Computed values

Task: estimate the GGA-PBEsol result for HfCuSn (space group P63mc) (+2% uniaxial strain along [1-100]).
Answer: mean density of states in a window of roughly ±0.2 eV centred on E_F 0.376 states/eV per atom, strain-induced change in total energy 3.408 meV atom⁻¹ and applied uniaxial stress (σ > 0 for tension) 3.021 GPa

Q: What does MACE-MPA-0 (machine-learned potential) give for Zr₆CdAg (space group Pm3̄)?
A: The K_0 is 97 GPa.

Q: What does GGA-PBEsol give for Cu₄Zn₂Si₂SeS₇ (space group Pm)?
A: The direction-averaged hole mass m_h (harmonic mean) is 0.607 m₀, the polycrystalline shear modulus in the Voigt-Reuss-Hill approximation is 36.45 GPa, the E_VRH is 96.09 GPa, the highest Γ-point phonon frequency of the simulation cell is 500.8 1/cm, the enthalpy of mixing ΔH_mix from the Pmn21 end members Cu₂ZnSiS₄ and Cu₂ZnSiSe₄ is 4.842 meV atom⁻¹ and the Poisson's ratio (Hill) is 0.318.

Q: What does GGA-PBEsol give for V2ZnN (space group R-3m)?
A: The theoretical band gap is 0.0 eV.

Task: estimate the GGA-PBEsol result for PtNi (space group R3̄m) (remark: without LO-TO splitting).
Answer: highest phonon wavenumber at q = 0 (without LO–TO splitting) 261 1/cm

Q: What does HSE06 give for HfTaSi (space group Ima2) (at the lattice parameters of HfZrSi)?
A: The mean density of states in a window of roughly ±0.2 eV centred on E_F is 0.452 states/eV per atom.

Q: What does GGA-PBEsol give for TiV3 (space group P4/mmm)?
A: The C13 is 140.0 GPa, the C33 is 229.9 GPa, the C44 is 21.83 GPa, the orientationally averaged unscreened plasma frequency is 7.397 eV, the unscreened plasma energy in the basal plane is 7.332 eV and the Drude ħω_p (c-axis component) is 7.527 eV.

Q: What does LDA give for Cr₃N (space group P6₃22) (-4.5% biaxial strain parallel to (0001))?
A: The cell volume per atom is 9 Å³ per atom.

Task: estimate the mBEEF result for Mg₄BiSbAs₂O₁₂ (space group Amm2).
Answer: direction-averaged hole mass m_h (harmonic mean) 3.508 m₀

Q: What does r²SCAN give for D019 Fe₃Sn (space group P6₃/mmc) (-2.4% biaxial strain parallel to (0001))?
A: The lowest Γ-point phonon frequency excluding acoustic modes (imaginary reported as negative) is 102.1 1/cm.

Task: estimate the GGA-PBEsol result for Sc₂CuGa₃ (space group P3m1).
Answer: C33 147.8 GPa, C44 80.26 GPa, orientationally averaged unscreened plasma frequency 2.596 eV, unscreened plasma energy in the basal plane 2.950 eV, Drude ħω_p (c-axis component) 1.679 eV and direction-averaged ρλ 34.73 10⁻¹⁶ Ω m²

Q: What does r²SCAN+D3(BJ) give for GeSSe (space group P2₁/c)?
A: The cell volume per atom is 26 Å³ per atom.

Q: What does LDA give for ZnCd₂SeTe₂ (space group P3m1)?
A: The C44 is 15.09 GPa, the Poisson's ratio (Hill) is 0.354, the aggregate compressional wave velocity V_P is 3.479 km/s, the aggregate shear-wave velocity V_S is 1.652 km/s and the θ_D from the mean sound velocity is 179.8 K.

Task: estimate the r²SCAN result for Ag₂CdZn₃Al₂S₈ (space group P1).
Answer: average electronic part of the relative permittivity 5.334 and long-wavelength refractive index n_∞ averaged over polarisation directions 2.310

Task: estimate the GGA-PBEsol result for CdAs₂ (space group I4₁22) (-0.8% uniaxial strain parallel to [110]).
Answer: strain-induced change in total energy 0.378 meV atom⁻¹ and applied uniaxial stress (σ > 0 for tension) -0.496 GPa

Task: estimate the PET-OMAD-S (machine-learned potential) result for Sc₃PtRh₂Ga₃ (space group P6̄2m).
Answer: polycrystalline shear modulus in the Voigt-Reuss-Hill approximation 38.35 GPa, E_VRH 104.5 GPa, C11 186.7 GPa, C12 114.5 GPa, C13 108.1 GPa and C33 133.8 GPa

Q: What does BEEF-vdW give for SnBiSe₃ (space group R3̄)?
A: The heat of formation is -0.3 eV/atom.

Task: estimate the GGA-PBEsol result for InAl4P5 (space group R3m).
Answer: theoretical minimum direct band gap 1.962 eV

Q: What does OFR2 give for PbGeTe4 (space group I422) (-0.5% biaxial strain in the (001) plane)?
A: The cell volume per atom is 30 Å³ per atom.

Q: What does HSE06 give for ScZn2 (space group P6/mmm) (-3% biaxial strain in the (0001) plane, other dimensions held)?
A: The theoretical band gap is 0.0 eV.

Task: estimate the GGA-PBEsol result for Na₂Be₂SbAs (space group P6̄m2) ((1,1) superlattice) (remark: doubtful).
Answer: average electronic part of the relative permittivity 9.395 and long-wavelength refractive index n_∞ averaged over polarisation directions 3.065

Q: What does evGW0@PBEsol give for HfSnS₄ (space group I4̄)?
A: The theoretical minimum direct band gap is 3.271 eV.

Task: estimate the LDA result for MoW₃N₄ (space group Amm2) (remark: doubtful: it includes the strain energy of another functional's geometry).
Answer: heat of formation -0.6 eV/atom

Task: estimate the GGA-PBEsol result for zinc-blende MgTe (+1% uniaxial strain parallel to [001]).
Answer: lowest Γ-point phonon frequency excluding acoustic modes (imaginary reported as negative) 237.1 1/cm, average electronic part of the relative permittivity 5.584, long-wavelength refractive index n_∞ averaged over polarisation directions 2.363 and optical anisotropy Δn (n_e − n_o) 0.005

Task: estimate the GGA-PBEsol result for VCu₂ (space group Immm) (at the lattice parameters of VNi₂).
Answer: avg. NN distance r_NN 2.475 angstrom and average nearest-neighbor distance at the 12-coordinate Cu site 2.494 angstrom

Q: What does r²SCAN give for IrIn₆ (space group P4/mmm) (+3% biaxial strain parallel to (110)) (remark: doubtful)?
A: The strain-induced change in total energy is 6.952 meV atom⁻¹.

Q: What does BEEF-vdW give for Hf2Pd3Ag (space group P4mm)?
A: The lowest Γ-point phonon frequency excluding acoustic modes (imaginary reported as negative) is 74.02 1/cm.

Task: estimate the GGA-PBEsol result for Ba₂SiAl (space group R3m).
Answer: mean density of states in a window of roughly ±0.2 eV centred on E_F 0.958 states/eV per atom, mean magnitude of the group velocity on the Fermi surface 3.497 10⁵ m/s, polycrystalline shear modulus in the Voigt-Reuss-Hill approximation 10.77 GPa, E_VRH 27.94 GPa, C11 69.24 GPa and C12 20.47 GPa

Q: What does r²SCAN+D3(BJ) give for Zr₂HfN₃ (space group Immm)?
A: The mean density of states in a window of roughly ±0.2 eV centred on E_F is 0.310 states/eV per atom.

Task: estimate the MACE-MPA-0 (machine-learned potential) result for RuNi₃Al₄ (space group P4/mmm).
Answer: lowest Γ-point phonon frequency excluding acoustic modes (imaginary reported as negative) 99.76 1/cm

Q: What does EAM (force field) give for Ni₉Cu₂Ag (space group C2/m)?
A: The cell volume per atom is 12 Å³ per atom.

Task: estimate the HISS result for Zn₃Al (space group C2/m).
Answer: mean density of states in a window of roughly ±0.2 eV centred on E_F 0.244 states/eV per atom and mean magnitude of the group velocity on the Fermi surface 15.14 10⁵ m/s